Simulation summary

Within r2SCAN+rVV10, amorphous Hf₀.₅Lu₀.₃₉Si₀.₁₁O₀.₇₇N₀.₆₉ (remark: a learned potential made the glass) is found to have a Born effective charge averaged over Hf atoms of 4.63 e, a Born effective charge averaged over Lu atoms of 3.69 e, a Born effective charge averaged over N atoms of -3.09 e, a Born effective charge averaged over O atoms of -2.55 e and a Born effective charge averaged over Si atoms of 3.29 e.
amorphous Ti57Ga37Ta6 oxide was studied in r²SCAN (remark: a learned potential made the glass), where its static dielectric constant ε_0 equals 21.437.
amorphous Ta58Y34Zr8 oxide was studied in r2SCAN+rVV10 (remark: a learned potential made the glass), where its density d equals 7.09 g/cm³.
Within r2SCAN+rVV10, amorphous Sb12Ge11As6Te71 (remark: a learned potential made the glass) is found to have a volumetric mass density of 5.661 g/cm³, an elastic modulus (E) of 21.307 GPa, a mean coordination of 2.543, an average bond distance of 2.783 Å and a formation energy of 0.058 eV/atom.
Within r2SCAN+rVV10, amorphous In₂O₃-SnO₂-SiO₂ (36.6 mol% SiO₂ and 22 mol% In₂O₃, balance SnO₂) (remark: a learned potential made the glass) is found to have a density d of 5.35 g/cm³.
Within r2SCAN+rVV10, amorphous (BaO)₀.₁₀₆(Bi₂O₃)₀.₄₂₃(SiO₂)₀.₄₇₁ (remark: a learned potential made the glass) is found to have an electronic dielectric constant of 3.97 and a static dielectric constant ε_0 of 17.9.
amorphous Sn₀.₄₆Ga₀.₃₄In₀.₂O₁.₇₃ was studied in r2SCAN+rVV10 (remark: a learned potential made the glass), where its Born effective charge averaged over Ga atoms equals 3.07 e, its Born effective charge averaged over In atoms equals 3.34 e, its Born effective charge averaged over O atoms equals -2.06 e and its Born effective charge averaged over Sn atoms equals 4.04 e.
Within r2SCAN+rVV10, amorphous Nb₂O₅-Bi₂O₃ (29 mol% Bi₂O₃, balance Nb₂O₅) (remark: a learned potential made the glass; this method failed its lab check; its conductivities tend to be low) is found to have a k_AF (T = 100 K) of 0.332 W/mK, a k_AF (T = 150 K) of 0.450 W/mK, a k_AF (T = 200 K) of 0.534 W/mK, a k_AF (T = 250 K) of 0.596 W/mK, a k_AF (T = 400 K) of 0.700 W/mK and a k_AF (T = 500 K) of 0.733 W/mK.